DFT results

crystal & space group & case & method & remark & result \\
\hline
OH-terminated α-cristobalite SiO$_{2}$(101) with 4.9 single Si-OH groups per nm² & - & gain peak (mostly the O-H stretch of OH bonded to Si) in the infrared difference spectrum (after less before, reacting groups only, field normal to the surface, 20 cm-1 line width) of the step O-HfI3* + H2S → O-HfI2(SH)* + HI (earlier: HfI4 binds at O-H and loses I as HI), cell covering 1.6 square nanometres & r²SCAN+rVV10 & such values missed their lab check in r2SCAN+rVV10; the product may have lower forms & harmonic frequency 3803 1/cm \\
otherwise hydrogen-terminated Si(110) surface & - & band of the bend of GeH bonded to Ge and two Si (2 modes per cell) at the reacting site after the step BH3(g) → BH2* + H* (at two bonded surface atoms (bare Ge and bare Ge)), cell covering 1.3 square nanometres & r²SCAN+rVV10 & the product may have lower forms & intensity-weighted band center in the harmonic approximation 576 1/cm; ω$_{harm}$ (D in place of H) 412 1/cm \\
β-Si3N4(0001) with 6.0 NH2 and 6.0 NH per nm² & - & band of the bend of NH bonded to Mo and N (mixed with the motion of the slab's own bonds; the lower in wavenumber of 2 such; 2 modes per cell) at the reacting site after the step N-MoF5* + N2H4 → N-MoF4(NHNH2)* + HF (earlier: MoF6 binds at N-H and loses F as HF; one surface proton had also moved), 1.5 nm² cell & rev-vdW-DF2 & such values missed their lab check in r2SCAN+rVV10; the product may have lower forms; less sure, as it couples to atoms that were held & intensity-weighted band center in the harmonic approximation 666 1/cm \\
bare α-Al2O3(0001) & - & gain peak (mostly the umbrella of CH3 bonded to Si; the lower in wavenumber of 2 such) in the infrared difference spectrum (after less before, reacting groups only, field normal to the surface, 20 cm-1 line width) of the step SiMe3Cl → SiMe3* + Cl*, 1.4 nm² cell & r²SCAN+rVV10 & such values missed their lab check in r2SCAN+rVV10; other bonds also changed, which the equation doesn't show; the product may have lower forms & harmonic frequency 1265 1/cm \\
wurtzite GaN & P63mc & B on Ga's site next to interstitial Be, charge +2, Cs symmetry, local vibrational mode: the highest of 13, mainly a stretch of N-B & HSE06 at r²SCAN's lattice & - & harmonic vibrational frequency 1140 1/cm \\
4H-silicon carbide & #186 & sulfur-fluorine pair (S$_\text{C}$–F$_\text{i}$), 4H polytype, charge +1, Cs symmetry, local vibrational mode: the only one found about its light atoms, mostly of atoms other than the defect's F, in a phonon gap & RPBE at r²SCAN's lattice & its lab check passed, but had no case like this; further local modes may be missing & harmonic vibrational frequency 705 1/cm \\
AlN(10$\bar{1}$0) surface with each top-layer Al capped by one OH and each top-layer N by one H & - & band of the Hf-Cl stretch of Cl bonded to Hf (2 modes per cell) at the reacting site after the step O-H* + HfCl4 → O-HfCl3* + HCl, cell covering 0.9 square nanometres & HSE06-D3(BJ) & the product may have lower forms; less sure, as it couples to atoms that were held & intensity-weighted band center in the harmonic approximation 336 1/cm \\
gallium(III) arsenide (GaAs) & - & carbon-silicon pair (CAs–SiGa), charge 0, C3v symmetry, local vibrational mode: the 2nd highest of 4, 2-fold degenerate & HSE06 at r²SCAN's lattice & - & vibrational wavenumber in the harmonic approximation using a cell with 64 sites and a single k point 537 1/cm \\
pristine Mo(110) & - & band of the antisymmetric C-H stretch of CH3 bonded to three Mo (the lower in wavenumber of 2 such; one mode per cell) at the reacting site after the step AlMe3 → AlMe2* + Me*, cell covering 1.1 square nanometres & rev-vdW-DF2 & such values missed their lab check in r2SCAN+rVV10; the product may have lower forms & harmonic frequency 2693 1/cm \\
gallium(III) phosphide (GaP) & - & magnesium-nitrogen pair (MgGa–NP), charge -1, C3v symmetry, local vibrational mode: the highest of 3, 2-fold degenerate & r²SCAN & - & harmonic vibrational frequency 519 1/cm; vibrational wavenumber in the harmonic approximation using a cell with 64 sites and a single k point 524 1/cm; harmonic LVM frequency (defect nitrogen as ¹⁵N instead of ¹⁴N) 503 1/cm \\
pristine Ru(0001) & - & band of the rock of CH3 bonded to O (2 modes per cell) at the reacting site before the step OMe* → O* + CH3* (earlier: OMe is adsorbed alone), cell covering 1.0 square nanometres & rev-vdW-DF2 & such values missed their lab check in r2SCAN+rVV10 & intensity-weighted band center in the harmonic approximation 1118 1/cm \\
aluminum arsenide (AlAs) & - & carbon-oxygen pair (CAs–OAs), charge 0, Cs symmetry, local vibrational mode: the 2nd highest of 12 found about its light atoms & RPBE at r²SCAN's lattice & further local modes may be missing & vibrational wavenumber in the harmonic approximation using a cell with 64 sites and a single k point 613 1/cm \\
θ-TaN(0001), with a full layer of NH in the places of the next N & - & band of the symmetric Ta-N stretch of NH bonded to three Ta (mixed with the skeletal bend at NH bonded to three Ta; 11 modes per cell), 0.9 nm² cell & GGA-PBEsol & such values missed their lab check in r2SCAN+rVV10; an idealized termination & intensity-weighted band center in the harmonic approximation 587 1/cm \\
pristine Ir(111) & - & band of the skeletal bend at N bonded to two C and two Ir (mixed with the skeletal bend at Ir bonded to 9 Ir and N; the 3rd highest in wavenumber of 3 such; one mode per cell) at the reacting site after the step Ti(NMe2)4 → Ti(NMe2)3* + NMe2*, cell covering 1.0 square nanometres & GGA-PBEsol & such values missed their lab check in r2SCAN+rVV10; the product may have lower forms & harmonic frequency 332 1/cm \\
beta-gallium(III) oxide & #12 & nitrogen-silicon pair (NO–SiGa), charge 0, at a 4-fold site of O and a 4-fold site of Ga, Cs symmetry, local vibrational mode: the 2nd highest of 4 & PBEsol at r²SCAN's lattice & its lab check passed, but had no case like this; may lie within the host's longitudinal optical band & harmonic vibrational frequency 822 1/cm \\